r2SCAN-D4//ωB97X-D3(BJ) gives the gas-phase dissociation MoO2(OEt) → MoO(OEt) + O (remark: not checked against measurements) a D_0 of 6.56 eV.
r2SCAN-D4//ωB97X-D3(BJ) predicts that the gas-phase dissociation RhCl4 → RhCl3 + Cl (remark: not checked against measurements; a ground state's spin is unsure) has a D_0 of 2.39 eV.